Calculated properties

| formula | system | method | remark | result |
|---|---|---|---|---|
| InMe3 adsorbed on Mo(110), with half a layer of O in threefold hollows (2×1) | molecular adsorption, coverage 0.89 nm⁻² | vdW-DF2 | not checked against measurements; at best metastable, as a reacted form is lower in r2SCAN+rVV10 | adsorption energy (negative if bound) -0.73 eV |
| EtOH adsorbed on chlorinated monoclinic HfO2(-111), with 2.3 terminal Cl and 6.9 bridging Cl per nm² | molecular adsorption, coverage 0.76 nm⁻² | rev-vdW-DF2//r²SCAN+rVV10 | not checked against measurements | adsorption energy (negative if bound) -0.51 eV |
| HF adsorbed on α-cristobalite SiO2(101) with 4.9 single silanols per nm² | coverage 0.61 per nm², intact | ωB97M-V//r²SCAN+rVV10 | the same calculation in r2SCAN+rVV10 missed its lab check | adsorption energy (negative if bound) -0.63 eV |
| NH$_{3}$ on C$_{2}$H$_{5}$/Ru(10$\bar{1}$5) at a precoverage of 5.9 C$_{2}$H$_{5}$/nm² | 1.35 nm² surface supercell | RPBE//rev-vdW-DF2 | the same calculation in rev-vdW-DF2 missed its lab check on clean surfaces; the layer has a lower arrangement that the search missed; the search may have missed a lower arrangement of the layer | adsorption energy E$_{ads}$ (negative = bound) 0.16 eV; change in adsorbate binding energy from the clean surface (positive = weakened, negative = strengthened) 1.01 eV |
| GaEt3 adsorbed on a free monolayer of WSe2 | coverage 0.66 per nm², intact | ωB97M-V//r²SCAN+rVV10 | not checked against measurements | adsorption energy (negative if bound) -0.87 eV |
| benzotriazole adsorbed on bare NiAl(110) | molecular adsorption, coverage 1.08 nm⁻² | r²SCAN+rVV10 | this method missed its lab check | adsorption energy (negative if bound) -1.17 eV |
| CO on a Si(100)-(2×1) slab whose dimers each hold one OH and one H, with all OH on the same side of the row | molecular adsorption, coverage 0.85 nm⁻² | r²SCAN+rVV10 | not checked against measurements; at best metastable, as a reacted form is lower in r2SCAN+rVV10 | adsorption energy (negative if bound) -0.21 eV |
| N adatom on hydroxylated monoclinic ZrO$_{2}$($\bar{1}$11) with 4.5 bridging OH per nm² | adsorbate density 0.75 nm^-2 | rev-vdW-DF2//r²SCAN+rVV10 | not checked against measurements | adsorption energy (negative if bound) -1.86 eV; ΔE$_{ads}$ relative to ½ N$_{2}$(g) 3.30 eV |
| adsorbed HCl on a hydroxylated wurtzite ZnO(10$\bar{1}$0) slab with 3.0 terminal OH, 3.0 bridging OH and 3.0 H$_{2}$O per square nanometre | molecular adsorption, coverage 0.75 nm⁻² | RPA+rSE@PBEsol//r²SCAN+rVV10 | not checked against measurements; at best metastable, as a reacted form is lower in r2SCAN+rVV10 | adsorption energy (negative if bound) -0.38 eV |
| Al(CH3CH(CH3)O)(N(CH3)2)2 adsorbed on Al-terminated γ-TiAl(110) | - | optB88-vdW//rev-vdW-DF2 | the same calculation in rev-vdW-DF2 missed its lab check | adsorption energy E$_{ads}$ (negative = bound) -3.18 eV; reaction energy of formation from solid aluminum and the gases CH$_{4}$, H$_{2}$O, NH$_{3}$ and H$_{2}$ 1.14 eV |
| Co/Si-terminated CoSi$_{2}$(110) with adsorbed cyclo-CH(SiH$_{3}$)CHCHCHCH | - | rev-vdW-DF2 | this method missed its lab check | adsorption energy E$_{ads}$ (negative = bound) -1.42 eV; E$_{form}$ (ref. SiH$_{4}$(g), CH$_{4}$(g), H$_{2}$(g)) 4.57 eV |
| AlF on Rh(211) | - | r²SCAN+rVV10//rev-vdW-DF2 | the same calculation in rev-vdW-DF2 missed its lab check; the slab's lower magnetic state isn't used | adsorption energy E$_{ads}$ (negative = bound) -4.48 eV; formation energy relative to Al(s), HF(g) and H$_{2}$(g) -4.03 eV |
| W(CO)$_{6}$ on OH-terminated hexagonal La$_{2}$O$_{3}$(0001) with 10.0 OH per square nanometre | molecular adsorption, coverage 0.83 nm⁻² | r²SCAN+rVV10 | not checked against measurements; one of several forms of this termination; the surface is metastable, as it has a lower form; a bond of the surface opens | adsorption energy (negative if bound) -1.50 eV |
| EtI adsorbed on bare Cu2O(111) | molecular adsorption, coverage 0.81 nm⁻² | rev-vdW-DF2//r²SCAN+rVV10 | not checked against measurements | adsorption energy (negative if bound) -1.15 eV |
| Cu(acac)2 adsorbed on Al-terminated θ-CuAl2(001) precovered with 2.7 CH3CH(CH2)CH3 per nm² | 1.83 nm² cell, acac: acetylacetonate | r²SCAN+rVV10//rev-vdW-DF2 | the same calculation in rev-vdW-DF2 missed its lab check on clean surfaces; the surface itself rearranges; it may split as it lands; the search may have missed a lower arrangement of the layer | adsorption energy E$_{ads}$ (negative = bound) -4.20 eV |
| H$_{2}$/MoSi$_{2}$(112) adsorption system (tetragonal phase, Si-terminated, 16.9 Si/nm² preadsorbed) | 1.24 nm² surface supercell | rev-vdW-DF2 | this method missed its lab check on clean surfaces; the surface itself rearranges; the layer rearranges into a lower form than its reference; the layer has a lower arrangement that the search missed | adsorption energy E$_{ads}$ (negative = bound) -0.08 eV; change in adsorbate binding energy from the clean surface (positive = weakened, negative = strengthened) -0.02 eV |
| Ni(dmap)2 adsorbed on Ni/Si-terminated NiSi(111) precovered with 2.6 Si per nm² | 1.54 nm² cell, dmap: 1-dimethylamino-2-propoxide | rev-vdW-DF2 | this method missed its lab check on clean surfaces | adsorption energy E$_{ads}$ (negative = bound) -1.84 eV |
| SiCl$_{4}$ on am-InGaZnO$_{4}$ with a surface OH concentration of 6.9×10¹⁴ cm⁻² | molecular adsorption, coverage 0.86 nm⁻² | RPA+rSE@PBEsol//r²SCAN+rVV10 | not checked against measurements; one small patch, and a learned potential made the glass; the surface is metastable, as it has a lower form; at best metastable, as a reacted form is lower in r2SCAN+rVV10 | adsorption energy (negative if bound) -1.18 eV |
| I2 adsorbed on Al-terminated Al3Ta(110) | - | optB88-vdW//rev-vdW-DF2 | the same calculation in rev-vdW-DF2 missed its lab check; some starts fell apart, so it may be short-lived | adsorption energy E$_{ads}$ (negative = bound) -1.51 eV; formation energy relative to HI(g) and H$_{2}$(g) -1.55 eV |
| PH3 adsorbed on β-Si3N4(0001) with 6.0 F and 6.0 NH per nm² | coverage 0.67 per nm², intact | ωB97M-V//r²SCAN+rVV10 | not checked against measurements | adsorption energy (negative if bound) -0.32 eV |
| CH3I adsorbed on bare Cu(111) | coverage 1.14 per nm², intact | r²SCAN+rVV10 | this method missed its lab check | adsorption energy (negative if bound) -0.74 eV |
| C$_{2}$H$_{4}$ adsorption complex on Si$_{0.5}$Ge$_{0.5}$(100)-(2x1) at an chlorine coverage of one atom per dimer atom | molecular adsorption, coverage 0.82 nm⁻² | ωB97M-V//r²SCAN+rVV10 | not checked against measurements; one random arrangement of the alloy; at best metastable, as a reacted form is lower in r2SCAN+rVV10 | adsorption energy (negative if bound) -0.18 eV |
| AlH$_{2}$Cl adsorbed on the Al/Co termination of CoAl(110) | - | rev-vdW-DF2 | this method missed its lab check | adsorption energy E$_{ads}$ (negative = bound) -3.53 eV; formation energy relative to Al(s), HCl(g) and H$_{2}$(g) -3.72 eV |
| HBr adsorbed on a bare anatase TiO$_{2}$(101) slab | molecular adsorption, coverage 0.86 nm⁻² | HSE06-D3//r²SCAN+rVV10 | not checked against measurements; at best metastable, as a reacted form is lower in r2SCAN+rVV10 | adsorption energy (negative if bound) -0.48 eV |
| RuCp2 adsorbed on 4H-SiC(0001), with one H on each top Si atom | molecular adsorption, coverage 1.02 nm⁻² | ωB97M-V//r²SCAN+rVV10 | not checked against measurements | adsorption energy (negative if bound) -0.48 eV |
| C2H4 adsorbed on Si/Ti-terminated Ti5Si3(0001) | - | rev-vdW-DF2 | this method missed its lab check; the program warned about an electronic state | adsorption energy E$_{ads}$ (negative = bound) -1.95 eV; formation energy relative to CH$_{4}$(g) and H$_{2}$(g) 0.41 eV |
| IrH(PF3)4 adsorbed on Ir(111) precovered with 5.6 CO per nm² | 1.61 nm² cell | rev-vdW-DF2 | this method missed its lab check on clean surfaces; an adsorbed state may be short-lived | adsorption energy E$_{ads}$ (negative = bound) -0.54 eV; change in adsorbate binding energy from the clean surface (positive = weakened, negative = strengthened) 0.11 eV |
| ScCp3 adsorbed on Sc/Si-terminated ScSi(010) (axes c < a < b) | - | RPBE//rev-vdW-DF2 | the same calculation in rev-vdW-DF2 missed its lab check | adsorption energy E$_{ads}$ (negative = bound) -0.15 eV; formation energy relative to Sc(s), CH$_{4}$(g) and H$_{2}$(g) 16.93 eV |
| adsorption system of H$_{2}$Se on hydroxylated Al$_{2}$O$_{3}$(0001) (α phase), 15.3 bridging OH nm^-2 | molecular adsorption, coverage 0.73 nm⁻² | HSE06-D3//r²SCAN+rVV10 | not checked against measurements | adsorption energy (negative if bound) -0.50 eV |
| RuCp2 adsorbed on hydroxylated β-Ga2O3(010), with 5.8 terminal OH and 5.8 bridging OH per nm² | molecular adsorption, coverage 0.73 nm⁻² | RPBE-D3//r²SCAN+rVV10 | not checked against measurements | adsorption energy (negative if bound) -0.81 eV |
| SiF$_{3}$N(CH$_{3}$)$_{2}$ on Si-terminated tetragonal WSi$_{2}$(112) | - | r²SCAN+rVV10//rev-vdW-DF2 | the same calculation in rev-vdW-DF2 missed its lab check | adsorption energy E$_{ads}$ (negative = bound) -1.01 eV; formation energy relative to CH$_{4}$(g), NH$_{3}$(g), SiH$_{4}$(g), HF(g) and H$_{2}$(g) -3.66 eV |